Calculated properties

Calculations on BaAu4Bi (F-43m, cubic) with r²SCAN+SOC (remark: doubtful) yield a near-Fermi-level density of states (DOS, window half-width ≈ 0.4 eV) of 0.343 states/eV per atom.

Calculations on a neutral W vacancy (next to 4 Ti and 4 W) in TiTaW2 (P-3m1) (36-atom cell) with GGA-PBEsol yield a near-Fermi-level density of states (DOS, window half-width ≈ 0.4 eV) of 1.051 states/eV per atom.

Calculations on the point defect Mg_Cu^× in Mg7CuO8 (P4/mmm, tetragonal) (supercell of 64 atoms) with HSE yield a near-Fermi-level density of states (DOS, window half-width ≈ 0.4 eV) of 0.055 states/eV per atom.

With r²SCAN, we obtain for the point defect Sb_Si^× in Y6Si2SbTe3 (P-1, triclinic) (supercell of 36 atoms) a near-Fermi-level density of states (DOS, window half-width ≈ 0.4 eV) of 0.264 states/eV per atom.

With GGA-PBEsol, we obtain for the point defect Li_Cu in Cu3Ge (P63/mmc, hexagonal) (1-in-18 replacement) a near-Fermi-level density of states (DOS, window half-width ≈ 0.4 eV) of 0.270 states/eV per atom.

With vdW-DF2, we obtain for CaZnSn (F-43m, cubic) a near-Fermi-level density of states (DOS, window half-width ≈ 0.4 eV) of 0.132 states/eV per atom.

Calculations on TiS (P-6m2, hexagonal) with GFN1-xTB (tight binding) yield a near-Fermi-level density of states (DOS, window half-width ≈ 0.4 eV) of 2.730 states/eV per atom.

Calculations on Rh8CoNi (P2/m, monoclinic) with WC yield a near-Fermi-level density of states (DOS, window half-width ≈ 0.4 eV) of 1.377 states/eV per atom, a spin polarisation of the electronic states near the Fermi level of -7.64 % and a maximum local spin moment of 1.741 μ_B.

Calculations on In7As2Sb5 (C2/m, monoclinic) with optPBE-vdW yield a near-Fermi-level density of states (DOS, window half-width ≈ 0.4 eV) of 0.568 states/eV per atom.

With rVV10, we obtain for VCr3 (P4/mmm, tetragonal) a near-Fermi-level density of states (DOS, window half-width ≈ 0.4 eV) of 0.637 states/eV per atom.

With r²SCAN, we obtain for the point defect Va_In^× in Sr3Pd7In2 (C2/m, monoclinic) (supercell of 36 atoms) a near-Fermi-level density of states (DOS, window half-width ≈ 0.4 eV) of 0.397 states/eV per atom.

With r²SCAN, we obtain for Mg5Zn4Al4 (P-1, triclinic) a near-Fermi-level density of states (DOS, window half-width ≈ 0.4 eV) of 0.370 states/eV per atom.

With r²SCAN, we obtain for WCo5 (Pm, monoclinic) a near-Fermi-level density of states (DOS, window half-width ≈ 0.4 eV) of 0.906 states/eV per atom and a spin polarisation of the electronic states near the Fermi level of -44.36 %.

With HSE, we obtain for the point defect Co_Al in G-phase MnAl12 (with 8.33% cobalt) a near-Fermi-level density of states (DOS, window half-width ≈ 0.4 eV) of 0.320 states/eV per atom.

With optB86b-vdW, we obtain for HfRh6Si4 (P-6m2) a near-Fermi-level density of states (DOS, window half-width ≈ 0.4 eV) of 0.411 states/eV per atom.

Calculations on the point defect Pb_Sn (8-fold site) in Zr5Sn4 (P63/mcm, hexagonal) (with 6.25% lead) with rSCAN yield a near-Fermi-level density of states (DOS, window half-width ≈ 0.4 eV) of 0.556 states/eV per atom.

With GGA-PBEsol, we obtain for ZrPtGa (P63/mmc, hexagonal) a near-Fermi-level density of states (DOS, window half-width ≈ 0.4 eV) of 0.574 states/eV per atom.

With GGA-PBEsol, we obtain for Ti8Al7Ge (Immm) (close pair) a near-Fermi-level density of states (DOS, window half-width ≈ 0.4 eV) of 0.824 states/eV per atom and a pairwise interaction energy ΔE_int (positive = repulsive) of 0.053 eV.

With r²SCAN, we obtain for a neutral As-on-Ga antisite (site 2 of 3) in Ga3AlN2As2 (Cm) (32-atom cell) a near-Fermi-level density of states (DOS, window half-width ≈ 0.4 eV) of 0.078 states/eV per atom.

With r²SCAN, we obtain for W2Mo2Ni (P1, triclinic) a near-Fermi-level density of states (DOS, window half-width ≈ 0.4 eV) of 0.954 states/eV per atom.

Calculations on Fe3Co5 (P4mm, tetragonal) with MVS yield a near-Fermi-level density of states (DOS, window half-width ≈ 0.4 eV) of 0.761 states/eV per atom, a spin polarisation of the electronic states near the Fermi level of -66.89 % and a maximum local spin moment of 2.988 μ_B.

With optB88-vdW, we obtain for the point defect Te_Se in rock-salt ScSe (Fm-3m, cubic) (1-in-16 replacement) a near-Fermi-level density of states (DOS, window half-width ≈ 0.4 eV) of 0.669 states/eV per atom.

With rMS-RPBEl, we obtain for the point defect Fe_V in cubic V4GaSe8 (with 25% iron) a near-Fermi-level density of states (DOS, window half-width ≈ 0.4 eV) of 0.390 states/eV per atom, a spin polarisation of the electronic states near the Fermi level of 34.86 %, a net magnetic moment of the simulation cell (spin only) of 3.998 μ_B and a maximum local spin moment of 1.233 μ_B.

Calculations on Ca2MgInO (P4/mmm, tetragonal) with HSE12s yield a near-Fermi-level density of states (DOS, window half-width ≈ 0.4 eV) of 0.239 states/eV per atom.